reaction Al(CH3)3* → Al(CH3)2* + CH3* on Al/Sc-terminated Al3Sc(111) precovered with 2.5 acac per nm², 2.03 nm² cell, acac: acetylacetonate by optB88-vdW//rev-vdW-DF2 (remark: the same calculation in rev-vdW-DF2 missed its lab check on clean surfaces' barriers; the layer rearranges into a higher form than its reference, and a lower one may exist) -> activation barrier from the adsorbed reactant 0.60 eV, reverse activation barrier from the separately adsorbed products 1.28 eV, energy of the transition state relative to the gas-phase reactant -0.37 eV
AlH2* → AlH* + H* on η2-CuAl(001) (Al/Cu-terminated, axis convention b < c < a) by optB88-vdW//rev-vdW-DF2 (remark: the same calculation in rev-vdW-DF2 missed its lab check) -> activation barrier from the adsorbed reactant 0.56 eV
the reaction Ni(CH3N(CH3)CH2C(CH3)O)* → Ni* + CH3N(CH3)CH2C(CH3)O* on Al-terminated Ni2Al3(10-11) by rev-vdW-DF2 (remark: this method missed its lab check; the saddle has no imaginary mode on a rigid slab; an earlier saddle may be higher) -> activation barrier from the adsorbed reactant 0.78 eV
surface reaction MoO2Br2_ads → MoOBr2_ads + O_ads on Mo(321) with 7.2 × 10¹⁴ cm⁻² of preadsorbed CO, 1.11 nm² cell by optB88-vdW//rev-vdW-DF2 (remark: the same calculation in rev-vdW-DF2 missed its lab check on clean surfaces' barriers; the layer rearranges into a higher form than its reference, and a lower one may exist; it may split as it lands) -> activation barrier from the adsorbed reactant 0.65 eV
bond scission in COH* yielding CO* + H* on Si-terminated HfSi(210) (axes chosen so that b < c < a) by RPBE//rev-vdW-DF2 -> activation barrier from the adsorbed reactant 0.62 eV
H transfer to the surface (SiHCl3* → SiCl3* + H*) on the Si-terminated Mo3Si(110) slab with a preadsorbed C layer of 8.9 atoms nm⁻², 1.35 nm² cell by r2SCAN+rVV10//rev-vdW-DF2 (remark: the same calculation in rev-vdW-DF2 missed its lab check on clean surfaces' barriers; the surface itself rearranges; may include a further rebuilding of the surface) -> activation barrier from the adsorbed reactant 0.69 eV
the reaction CHCHCHCHCCH* → CHCCHCHCHC* + H* on Cu(111) by RPBE//rev-vdW-DF2 -> activation barrier from the adsorbed reactant 0.34 eV
reaction Ru(dmbd)(CO)3* → Ru(dmbd)(CO)2* + CO* on Ru(10-15), dmbd: 2,3-dimethylbutadiene by r2SCAN+rVV10//rev-vdW-DF2 (remark: the same calculation in rev-vdW-DF2 missed its lab check; an earlier saddle may be higher; it probably has a faster way to split; the top lies below the separated reactants or products) -> activation barrier from the adsorbed reactant -0.04 eV, energy of the transition state relative to the gas-phase reactant -5.64 eV
bond scission of adsorbed NHN that gives N2* and H* on rhodium (100) by r2SCAN+rVV10//rev-vdW-DF2 (remark: the same calculation in rev-vdW-DF2 missed its lab check) -> activation barrier from the adsorbed reactant 0.84 eV
bond scission of adsorbed CH3CH2CH2C that gives CH3CH2CHC* and H* on iridium (100) by RPBE//rev-vdW-DF2 -> activation barrier from the adsorbed reactant 0.69 eV
the reaction Si2Cl6* → 2 SiCl3* on Si-terminated IrSi(011) (axes b < a < c) precovered with 3.8 PF3 per nm², 1.57 nm² cell by rev-vdW-DF2 (remark: this method missed its lab check on clean surfaces' barriers; only an estimate, as no saddle converged) -> activation barrier from the adsorbed reactant 2.22 eV, energy of the transition state relative to the gas-phase reactant 1.71 eV
elementary step SiCl4* → SiCl3* + Cl* on CoSi(100) (Co/Si termination, CO precoverage 3.4 nm⁻²), 1.17 nm² cell by optB88-vdW//rev-vdW-DF2 (remark: the same calculation in rev-vdW-DF2 missed its lab check on clean surfaces' barriers; DFT didn't follow the whole path) -> activation barrier from the adsorbed reactant 0.52 eV, energy of the transition state less that on the clean surface, both relative to the gas -0.27 eV
reaction W(cyclo[CCHCHCHCHCH])* → W* + cyclo[CCHCHCHCHCH]* on Si-terminated tetragonal WSi2(112) precovered with 14.5 Si per nm², 1.24 nm² cell by rev-vdW-DF2 (remark: this method missed its lab check on clean surfaces' barriers; the surface itself rearranges; the layer rearranges into a higher form than its reference, and a lower one may exist; the search may have missed a lower arrangement of the layer) -> activation barrier from the adsorbed reactant 0.97 eV
surface reaction Ru(CH3C(CH2)CH3)Cl3(ads) → RuCl3(ads) + CH3C(CH2)CH3(ads) on RuAl(110) with mixed Al/Ru termination by RPBE//rev-vdW-DF2 (remark: the barrier may be far too high, as the path may not begin at the reactant's lowest pose) -> activation barrier from the adsorbed reactant 0.31 eV
CH3C(O)CC(CH3)O* → CH3CCC(CH3)O* + O* on a RhAl(110) slab (Al/Rh-terminated) with a preadsorbed O coverage of 5.9 nm⁻², 1.01 nm² cell by rev-vdW-DF2 (remark: this method missed its lab check on clean surfaces' barriers; the surface itself rearranges) -> activation barrier from the adsorbed reactant 0.61 eV, reverse activation barrier from the separately adsorbed products 1.14 eV, energy of the transition state less that on the clean surface, both relative to the gas -0.02 eV
reaction SiH3N(CH3)2* → SiH2N(CH3)2* + H* on Si-terminated MnP-type RhSi(011) (axes b < a < c) precovered with 3.8 CH2CHCH2 per nm², 1.58 nm² cell by RPBE//rev-vdW-DF2 (remark: the layer rearranges into a higher form than its reference, and a lower one may exist; an adsorbed state may be short-lived; it may split as it lands; the layer has a lower arrangement that the search missed; the reactant is unbound in this method, so this means little) -> activation barrier from the adsorbed reactant 0.03 eV
reaction Co(CH3N(CH2)CH2CH2N(CH3)CH3)* → Co* + CH3N(CH2)CH2CH2N(CH3)CH3* on Al/Co-terminated CoAl(110) precovered with 2.2 I per nm², 0.91 nm² cell by RPBE//rev-vdW-DF2 (remark: the barrier may be too high, as the path starts above the reactants' lowest state; only an estimate, as no saddle converged) -> activation barrier from the adsorbed reactant 1.46 eV, reverse activation barrier from the separately adsorbed products 0.73 eV
reaction Ni(Cp)* → Ni* + (Cp)* on Ni/Si-terminated NiSi(010) (axes b < a < c) by rev-vdW-DF2 (remark: this method missed its lab check) -> activation barrier from the adsorbed reactant 0.73 eV
reaction Pt(CH3)2(Cp)* → Pt(CH3)(Cp)* + CH3* on Si-terminated PtSi(011) (axes b < a < c) by r2SCAN+rVV10//rev-vdW-DF2 (remark: the same calculation in rev-vdW-DF2 missed its lab check) -> activation barrier from the adsorbed reactant 0.50 eV
COOH* dissociation into CO* and OH* on the Hf/N-terminated HfN(100) surface by r2SCAN+rVV10//rev-vdW-DF2 (remark: the same calculation in rev-vdW-DF2 missed its lab check) -> activation barrier from the adsorbed reactant 0.41 eV
reaction cyclo[CH2CH2CHCHCH]* → CpH* + H* on Al-terminated D023-ZrAl3(110) by optB88-vdW//rev-vdW-DF2 (remark: the same calculation in rev-vdW-DF2 missed its lab check) -> activation barrier from the adsorbed reactant 1.22 eV
cleavage of fluorine from surface-bound SiF3CH3, with SiF2CH3 and F both staying adsorbed, on Mo5Si3(110) terminated by silicon by rev-vdW-DF2 (remark: this method missed its lab check) -> activation barrier from the adsorbed reactant 0.99 eV, energy of the transition state relative to the gas-phase reactant 0.68 eV
reaction SiH3N(CH3)2* → N(CH3)2* + SiH3* on Si-terminated NiSi2(111) precovered with 3.5 N(CH3)2 per nm², 1.15 nm² cell by rev-vdW-DF2 (remark: this method missed its lab check on clean surfaces' barriers; the layer rearranges into a higher form than its reference, and a lower one may exist) -> activation barrier from the adsorbed reactant 1.46 eV, energy of the transition state relative to the gas-phase reactant 0.99 eV
the reaction CHNH* → CNH* + H* on Pt(111) by rev-vdW-DF2 (remark: this method missed its lab check) -> activation barrier from the adsorbed reactant 1.00 eV
reaction Ti(C6H6)2* → Ti(cyclo[CCHCHCHCHCH])(C6H6)* + H* on Si-terminated C54-TiSi2(111) precovered with 7.7 CH3 per nm², 1.82 nm² cell by RPBE//rev-vdW-DF2 (remark: the surface itself rearranges; the layer rearranges into a higher form than its reference, and a lower one may exist; the barrier may be too low, as DFT didn't follow the whole path; the reactant is unbound in this method, so this means little) -> activation barrier from the adsorbed reactant 4.13 eV
Co(CO)4* dissociation to Co(CO)3* and CO* on the Si-terminated CoSi2(111) surface at a precoverage of 8.1 Cl nm⁻², 1.12 nm² cell by RPBE//rev-vdW-DF2 (remark: the surface itself rearranges; the reactant is unbound in this method, so this means little) -> activation barrier from the adsorbed reactant 1.39 eV
bond scission of adsorbed Ni(C2H5)Cl that gives NiCl* and C2H5* on the Al-terminated (100) surface of NiAl by r2SCAN+rVV10//rev-vdW-DF2 (remark: the same calculation in rev-vdW-DF2 missed its lab check) -> activation barrier from the adsorbed reactant 0.59 eV
reaction Al(hfac)I* → AlI* + hfac* on Al/Cu-terminated θ-CuAl2(101), hfac: hexafluoroacetylacetonate by r2SCAN+rVV10//rev-vdW-DF2 (remark: the same calculation in rev-vdW-DF2 missed its lab check; the surface itself rearranges) -> activation barrier from the adsorbed reactant 1.45 eV